PBE run on WMoSe4 (space group P-6m2), neutral Se vacancy (next to 3 W), 24-atom cell, from the pure elements (remark: doubtful: it includes the strain energy of another functional's geometry) finished: formation energy = 2.7 eV
PBEsol run on α-NaFeO2-type SrHfN2, point defect Sr_i^0, 28-atom cell, chemical potentials of the pure elements finished: formation energy = 8.1 eV
PBEsol run on Al1 B4 N1 Sb4 (space group Cm, #8), point defect Li_i^0, 30-atom cell, chemical potentials of the pure elements finished: formation energy = 0.1 eV
PBE run on ordered Mg0.2Cd0.8Se (space group Cm, #8), point defect Mg_Cd^0 (site 3 of 4), 30-atom cell, chemical potentials of the pure elements finished: formation energy = -1.3 eV
vdW-DF-cx run on HfZrSnS6 (space group P3m1), neutral Hf interstitial, 36-atom cell, from the pure elements (remark: doubtful: it includes the strain energy of another functional's geometry) finished: formation energy = -2.4 eV
LDA run on Cd2 I1 P1 (space group P3m1, #156), point defect V_Cd^0 (4-fold site), 36-atom cell, chemical potentials of the pure elements (remark: doubtful: it includes the strain energy of another functional's geometry) finished: formation energy = 1.2 eV
LDA run on Y2TaNbO8 (space group C2), neutral O vacancy (site 1 of 4), 24-atom cell, from the pure elements (remark: doubtful: it includes the strain energy of another functional's geometry) finished: formation energy = 6.5 eV
PBE run on Co2 Mo1 Si2 V1 (space group P-4m2, #115), neutral vanadium-on-Mo antisite, 24-atom cell, chemical potentials of the pure elements finished: formation energy = -1.1 eV
WC run on majindeite (Mg2Mo3O8), point defect V_O^0 (next to 1 Mg and 2 Mo), 26-atom cell, chemical potentials of the pure elements (remark: doubtful: it includes the strain energy of another functional's geometry) finished: formation energy = 5.2 eV
PET-MAD-S 1.6 (machine-learned potential) run on montroydite (HgO) (space group Pnma), neutral O vacancy, 32-atom cell, Hg-rich (remark: doubtful: it includes the strain energy of another functional's geometry) finished: formation energy = 0.5 eV
PET-MAD-S 1.6 (machine-learned potential) run on Ti3MoSi4 (space group Pmmm), neutral Ti vacancy (site 1 of 3), under -1.5% of biaxial strain in the (010) plane (on the ordered crystal's own axes), 32-atom cell, from the pure elements finished: formation energy = 1.5 eV
PET-OMat-S (machine-learned potential) run on ordered Ga0.75Al0.25N (space group Cm, #8), point defect V_N^0 (site 3 of 4), 32-atom cell, chemical potentials of the pure elements finished: formation energy = 3.2 eV
MACE-MPA-0 (machine-learned potential) run on Ge1 Hf1 O8 Sn2 (space group Cmm2, #35), point defect Hf_Sn^0 (site 2 of 2), 24-atom cell, chemical potentials of the pure elements finished: formation energy = -5.4 eV
LDA run on Cd1 Mg2 O6 Zn3 (space group P3m1, #156), point defect Mg_i^0, 36-atom cell, chemical potentials of the pure elements (remark: doubtful: it includes the strain energy of another functional's geometry) finished: formation energy = -1.2 eV
MACE-MPA-0 (machine-learned potential) run on ordered KBr0.5Cl0.5 (space group P4/mmm, #123), point defect V_Br^0, 32-atom cell, chemical potentials of the pure elements finished: formation energy = 3.0 eV
PBE+D3 run on Hg2 Mg1 N2 (space group P-3m1, #164), point defect V_Hg^0, 35-atom cell, chemical potentials of the pure elements (remark: doubtful: it includes the strain energy of another functional's geometry) finished: formation energy = 0.9 eV
PBE run on C3 N3 Nb1 Ta5 (space group Imm2, #44), point defect C_N^0 (next to 5 Ta), 36-atom cell, chemical potentials of the pure elements (remark: doubtful: it includes the strain energy of another functional's geometry) finished: formation energy = 2.4 eV
WC run on Br1 Cl1 Li6 O2 (space group P4/mmm, #123), point defect V_Br^0, 40-atom cell, chemical potentials of the pure elements (remark: doubtful: it includes the strain energy of another functional's geometry) finished: formation energy = 4.3 eV
LDA run on MgO (space group Fm-3m), neutral O vacancy, 54-atom cell, O-rich finished: formation energy = 7.6 eV
optB88-vdW run on zinc-blende BAs, point defect As_B^0, supercell size: 54 atoms, chemical potential limit: B-rich (remark: doubtful: it includes the strain energy of another functional's geometry) finished: formation energy = 4.5 eV
PBEsol run on skutterudite IrSb3, point defect V_Ir^0, supercell size: 32 atoms, chemical potential limit: Sb-rich (remark: doubtful) finished: formation energy = 1.5 eV
PBE+D2 run on Al1 As1 Ga1 N1 (space group P3m1, #156), point defect Li_i^0, 32-atom cell, chemical potentials of the pure elements (remark: doubtful: it includes the strain energy of another functional's geometry) finished: formation energy = -0.4 eV
LDA run on Cd1 Hg1 S1 Se1 (space group R3m, #160), point defect V_S^0, biaxially strained by -3% in the (0001) plane (ordered-cell indices), supercell of 28 atoms, chemical potentials of the pure elements (remark: doubtful: it includes the strain energy of another functional's geometry) finished: formation energy = 2.0 eV
PET-OMAD-S (machine-learned potential) run on N5 Sc4 Y1 (space group Immm, #71), point defect V_N^0 (site 3 of 3), 30-atom cell, chemical potentials of the pure elements finished: formation energy = 3.6 eV